Compound; Symmetry; Method; Result
Ba4MnAs4; P42/nmc; r2SCAN+rVV10; "maximum ρλ over the transport axes 198 ×10⁻¹⁶ Ω m²; current spin polarisation P 100 %"
Sn₄Bi₃; R3̄m, rhombohedral; r2SCAN+rVV10; maximum ρλ over the transport axes 16.8 ×10⁻¹⁶ Ω m²
NbFeAl₂; P4/mmm, tetragonal; r2SCAN; maximum ρλ over the transport axes 24.7 ×10⁻¹⁶ Ω m²
Ni₄PtGa₃; Pmma, orthorhombic; r2SCAN; maximum ρλ over the transport axes 15.1 ×10⁻¹⁶ Ω m²
Mg₄NiCu; P4/mcc, tetragonal; r2SCAN; maximum ρλ over the transport axes 15.0 ×10⁻¹⁶ Ω m²
SrRhCu₂; Pmmn, orthorhombic; r2SCAN; maximum ρλ over the transport axes 65.0 ×10⁻¹⁶ Ω m²
La2MnRh3Ge4; P-4m2; r2SCAN; maximum ρλ over the transport axes 66.9 ×10⁻¹⁶ Ω m²
Ba₃Rh₂Zn; P2₁/c, monoclinic; r2SCAN; maximum ρλ over the transport axes 122 ×10⁻¹⁶ Ω m²